Computed values

cyclo[CCH2CH2CHCHCH2CH2CH] adsorbed on Si-terminated IrSi(011) (axes b < a < c) by optB88-vdW//rev-vdW-DF2 (remark: the same calculation in rev-vdW-DF2 missed its lab check) → E<sub>f</sub> (vs. CH<sub>4</sub>(g), H<sub>2</sub>(g)) 7.27 eV
Hf(CH3)2Cp adsorbed on Si-terminated HfSi(210) (axes b < c < a) by optB88-vdW//rev-vdW-DF2 (remark: the same calculation in rev-vdW-DF2 missed its lab check) → formation energy w.r.t. Hf(s) + CH<sub>4</sub>(g) + H<sub>2</sub>(g) 3.95 eV
AlClI adsorbed on the Al/Rh-terminated RhAl(110) surface by RPBE//rev-vdW-DF2 (remark: the same calculation in rev-vdW-DF2 missed its lab check; a pose with a barely broken bond is lower; some starts fell apart, so it may be short-lived) → formation energy taking Al(s), HCl(g), HI(g) and H<sub>2</sub>(g) as the reference states -3.26 eV
adsorbed CoF on Co(0001) by optB88-vdW//rev-vdW-DF2 (remark: the same calculation in rev-vdW-DF2 missed its lab check) → formation energy w.r.t. Co(s) + HF(g) + H<sub>2</sub>(g) 0.07 eV
Ti(CH<sub>3</sub>C(CH<sub>2</sub>)CH<sub>3</sub>)I3 adsorbate on the Al-terminated Al<sub>3</sub>Ti(110) slab by RPBE//rev-vdW-DF2 (remark: the same calculation in rev-vdW-DF2 missed its lab check; some starts fell apart, so it may be short-lived) → formation energy taking Ti(s), CH<sub>4</sub>(g), HI(g) and H<sub>2</sub>(g) as the reference states 0.04 eV
adsorbed CH<sub>2</sub>C(CH)O on Cu(111) by optB88-vdW//rev-vdW-DF2 (remark: the same calculation in rev-vdW-DF2 missed its lab check) → energy of formation from CH<sub>4</sub>(g), H<sub>2</sub>O(g) and H<sub>2</sub>(g) 4.83 eV
Cl at an interstitial site in amorphous In-Ga-Zn oxide (In:Ga:Zn = 4:1:1 at. ratio), at a site where it rests at charge -1 as a chloride ion, with Cl bonded to Zn at 2.47 Å, In at 2.49 Å, In at 2.75 Å, In at 2.96 Å, Fermi level at the conduction band minimum, against ½Cl2 by hybrid DFT (HSE06) (remark: a learned potential made the glass; not checked against measurements; one site in one model) → defect formation energy, q = -1 0.05 eV
OSiO adsorbed on Al/Sc-terminated Al3Sc(111) by r2SCAN+rVV10//rev-vdW-DF2 (remark: the same calculation in rev-vdW-DF2 missed its lab check) → energy of formation from H<sub>2</sub>O(g), SiH<sub>4</sub>(g) and H<sub>2</sub>(g) -3.25 eV